{"compound": "amorphous gallium zinc oxide with an atomic Ga:Zn ratio of 1:2", "system": "Zn atom (bonded to 4 O; 3.43 Å from the defect) at an O vacancy holding one H (charge +1; as H on metal; the missing O was bonded to 1 Ga and 3 Zn; nearest metals Ga at 1.8 Å, Zn at 2.0 Å, Zn at 2.3 Å, Zn at 3.1 Å and Ga at 3.4 Å)", "method": "r²SCAN", "remark": "such values missed their lab check; a learned potential made the glass; includes a lasting rearrangement of the glass", "⁶⁷Zn NMR quadrupolar coupling parameter C_Q [MHz]": 20.8, "EFG asymmetry parameter η": 0.84}
{"compound": "Br-adsorbed Rh(100) (θ = 3.5 Br/nm², initially adsorbate-free surface)", "system": "in-plane supercell area: 1.15 nm2", "method": "r2SCAN+rVV10", "remark": "from a provisional projection; its electronic state is in doubt", "mean Br-Rh ICOHP for added Br bonded to 4 Rh [eV]": -1.50, "ICOBI bond index of the Br–Rh bonds, averaged over added Br with Rh coordination number 4": 0.23}
{"compound": "amorphous Ga-Zn oxide (Ga:Zn = 2:1)", "system": "Ga atom (bonded to 5 O; 3.50 Å from the defect) at an O vacancy (charge 0; the missing O was bonded to 2 Ga and 1 Zn; nearest metals Ga at 1.4 Å, Zn at 1.7 Å, Ga at 1.8 Å, Zn at 3.3 Å and Ga at 3.5 Å)", "method": "LAK on r2SCAN geometries", "remark": "such values missed their lab check; a learned potential made the glass", "NQCC C_Q for Ga-71 [MHz]": 16.8}
{"compound": "ordered Hf0.5Zr0.5O2", "space_group": "No. 65", "system": "platinum substitutional on hafnium (Pt_Hf)", "method": "HSE06", "remark": "spin-orbit coupling matters here, and is left out; less sure for a partly filled d or f shell; a charge may not be stable; the host's gap may be too narrow", "(-/0) charge transition level above the VBM [eV]": 3.30, "(-/0) charge transition level below the CBM [eV]": 2.05, "(2-/-) charge transition level above the VBM [eV]": 3.41, "(2-/-) charge transition level below the CBM [eV]": 1.95}
{"compound": "m-hafnium(IV) oxide", "system": "silicon-carbon pair (Si_Hf–C_O), O sublattice position coordinated by 4 Hf atoms, mean separation 2.20 Å, total spin magnetization 1 μB (charge state +1), 0 μB (charge state 0)", "method": "HSE06 + one-dimensional multiphonon theory", "remark": "it has rearranged away from the named sites; one charge is never the lowest (negative U); other routes probably dominate; such values missed their lab check badly, and real capture can be far faster", "σ_n (direct multiphonon, 300 K, q = +1) [cm²]": 5.3e-18, "σ_n (direct multiphonon, 150 K, q = +1) [cm²]": 3e-18, "σ_n (direct multiphonon, 450 K, q = +1) [cm²]": 1.1e-17, "direct multiphonon electron capture coefficient at 300 K for the defect in charge state +1 [cm³/s]": 4.9e-11, "E_a of the electron capture cross section around 300 K, defect initially in charge state +1 [eV]": 0.04}
{"compound": "monoclinic zirconium(IV) oxide", "system": "hydrogen-lanthanum pair (H_i–La_Zr), charge +1, spin 1/2, about C1 symmetry, nucleus: Zr with 7 O at 2.03 to 2.32 Å, 3.95 Å from the atom with the most spin", "method": "DD-PBE0 on HSE06 geometries", "remark": "a lower, rearranged state exists; the isotropic part lacks core polarization", "b(⁹¹Zr) (axial hf coupling, A∥ = a + 2b) [MHz]": -4.06}
{"compound": "CH3CH2OH* → CH3CH2O* + H* on Ru(0001) already carrying 4.9 × 10¹⁴ C2H5/cm²", "system": "periodic surface cell of 1.02 square nanometres", "method": "RPBE//rev-vdW-DF2", "remark": "not checked against measurements; the layer has a lower arrangement that the search missed; the search may have missed a lower arrangement of the layer", "Δ_rE for separately adsorbed species [eV]": -0.20}
{"compound": "ZrB2", "space_group": "P6/mmm", "system": "In migration by the interstitial mechanism", "method": "r²SCAN", "magnetic moment of the indium atom in the minimum-energy configuration [μ_B]": 0, "ΔV_rel (ground state) [Å³]": 31.6, "nearest indium-boron separation in the lowest-energy state [Å]": 2.12, "nearest indium-zirconium separation in the lowest-energy state [Å]": 2.68}